RbRu2O5(OH) (No. 44) by r2SCAN+rVV10 → formation energy per atom -1.11 eV per atom
mercurous tungstate (Hg2WO4) (No. 13) by r2SCAN+rVV10 → net spin moment 0.00 Bohr magnetons per atom
Ac2ThO4Br2 (No. 139) by r2SCAN+rVV10 → crystallographic density Dx 8.31 g/cm³, E_compound − E_competing phases 38 meV atom⁻¹, crystal binding energy relative to isolated atoms 6.77 eV per atom
CsNbCl3 (No. 194) by r2SCAN+rVV10 → crystallographic density Dx 4.06 g/cm³, crystal binding energy relative to isolated atoms 4.11 eV per atom
ScOCl (Pmmn) by HSE06 → calculated band gap 5.99 eV
Cs3NiO4 (I-42m) by r2SCAN+rVV10 → crystallographic density Dx 4.64 g/cm³, E_compound − E_competing phases 142 meV atom⁻¹, crystal binding energy relative to isolated atoms 3.49 eV per atom
RhPSe (No. 198) by r2SCANh → calculated band gap 1.89 eV
NaBeWN3 (No. 63) by PBE → cell volume per atom 11.2 Å3/atom
Si8C5N4 (No. 157) by PBE → cell volume per atom 10.6 Å3/atom
LuHSe (P-6m2) by r2SCAN+rVV10 → calculated band gap 1.85 eV
NHS2F6 (No. 1) by r2SCAN+D4 → calculated band gap 5.13 eV
K2AgCuF6 (I4/mmm) by r2SCAN → saturation magnetization 0.00 T